First-principles data

low-density non-crystalline InGaZnO4 (mass density 4.75 g/cm³), O atom (of a hydroxyl; neighbours Zn at 1.96 Å (which has 4 O), Zn at 2.02 Å (4 O), In at 2.52 Å (5 O); H at 0.963 Å; 0.96 Å from the defect) at interstitial H (charge +1; as a hydroxyl; nearest metals Zn at 2.6 Å, Zn at 2.6 Å and In at 3.1 Å), spectral broadening 1 eV, measured ZnO peak used as the energy calibration standard by r²SCAN with half a core hole (remark: not checked against measurements; a learned potential made the glass) -> height of the only peak in the O K-edge absorption cross-section 1.43 Mb